Simulation summary

LDA run on MoWO3 in R3c (remark: doubtful: it includes the strain energy of another functional's geometry) finished: alloy formation enthalpy from the R-3c parent compounds Mo2O3 and W2O3 = -9.712 meV/atom
LDA run on ordered Mo0.5W1.5O3 in #146 (remark: doubtful: it includes the strain energy of another functional's geometry) finished: alloy formation enthalpy from the R-3c parent compounds Mo2O3 and W2O3 = -5.459 meV/atom